Computed values

formula, symmetry, method, ΔE_f [eV per atom]
MgCdO2, R3m, SCAN, -2.01